Calculated properties

fourth transition state in the aqueous cleavage of the Hf-O bond of HfF3-OHf(OH)3 (a cluster model of HfO2) by H2O2 (keeping its O-O bond), 3 further explicit waters, etchant at 1 mol/L, a path on which the metal first binds the new group; at this point: Hf-O breaks by B3LYP-D4/C-PCM -> hafnium–oxygen separation along the bond to the leaving group 2.937 Å, abs(ν_imag) 99 cm-1